Simulation summary

Task: estimate the MS-PBEl result for V8Ga2PbSi (No. 139).
Answer: formation enthalpy -0.14 eV/atom

Q: What does PBEsol give for Au3Sn2Bi (No. 11)?
A: The formation enthalpy is -0.11 eV/atom.

Task: estimate the BLYP result for Ba2Zn3HgAl2Ge2 (C2) (remark: doubtful: it includes the strain energy of another functional's geometry).
Answer: formation enthalpy -0.49 eV/atom

Task: estimate the WC result for LaCrAs2 (No. 166) (remark: doubtful: it includes the strain energy of another functional's geometry).
Answer: formation enthalpy -0.79 eV/atom

Task: estimate the LDA result for SrZn3 (No. 166) (remark: doubtful: it includes the strain energy of another functional's geometry).
Answer: formation enthalpy -0.19 eV/atom

Task: estimate the HSE06 result for NiF3 (No. 148) (remark: doubtful: it includes the strain energy of another functional's geometry).
Answer: formation enthalpy -1.86 eV/atom

Task: estimate the r²SCAN result for ordered LaAs0.2P0.6Sb0.2 (No. 8) (remark: doubtful: it includes the strain energy of another functional's geometry).
Answer: formation enthalpy -1.74 eV/atom

Task: estimate the PBEsol result for BaSr2RuO5 (No. 44).
Answer: formation enthalpy -2.27 eV/atom

Task: estimate the HSE06 result for SrMg6In2 (No. 123).
Answer: formation enthalpy -0.17 eV/atom

Task: estimate the r²SCAN result for Au3InSbBi (No. 11) (remark: doubtful: it includes the strain energy of another functional's geometry).
Answer: formation enthalpy -0.04 eV/atom

Q: What does SevenNet-l3i5 (machine-learned potential) give for Zr4ZnGaC2 (No. 187)?
A: The formation enthalpy is -0.66 eV/atom.

Q: What does PBEsol give for ordered PbSe0.125S0.625Te0.25 (No. 42)?
A: The formation enthalpy is -0.46 eV/atom.

Q: What does TM give for ordered La2Ru2Al0.5Ga0.5 (No. 5)?
A: The formation enthalpy is -0.33 eV/atom.

Q: What does PBEsol give for BaCaSn (No. 62)?
A: The formation enthalpy is -0.72 eV/atom.

Task: estimate the TM result for ordered YSc3Sb0.5As3.5 (No. 44) (remark: doubtful: it includes the strain energy of another functional's geometry).
Answer: formation enthalpy -1.39 eV/atom

Task: estimate the AM05 result for Ga2AlNP2 (No. 119) (remark: doubtful: it includes the strain energy of another functional's geometry).
Answer: formation enthalpy -0.34 eV/atom

Task: estimate the r²SCAN result for ScBi2InO6 (R3).
Answer: formation enthalpy -2.04 eV/atom

Q: What does r²SCAN give for NbPdSi (No. 62)?
A: The formation enthalpy is -0.72 eV/atom.

Task: estimate the LDA result for ordered Mg2PdGa0.5Al0.5 (No. 187) (remark: doubtful: it includes the strain energy of another functional's geometry).
Answer: formation enthalpy -0.52 eV/atom

Task: estimate the r2SCAN+D3(BJ) result for Hf4SeSTe6 (P3m1).
Answer: formation enthalpy -1.15 eV/atom

When WTe2 (Pmn21) is measured, the formation enthalpy is -38 kJ/mol (single crystal, 298.15 K, fluorine combustion calorimetry).
Q: What does r2SCAN+SOC give for WTe2 (No. 62) (remark: doubtful: it includes the strain energy of another functional's geometry)?
A: The formation enthalpy is -0.09 eV/atom.

Q: What does WC give for Rb2LiIrH6 (No. 164) (remark: doubtful: it includes the strain energy of another functional's geometry)?
A: The formation enthalpy is -0.46 eV/atom.

Q: What does r²SCAN give for Na4MoN2S2 (No. 2)?
A: The formation enthalpy is -0.88 eV/atom.

Task: estimate the PBEsol result for Sr4Po3S (No. 221).
Answer: formation enthalpy -1.56 eV/atom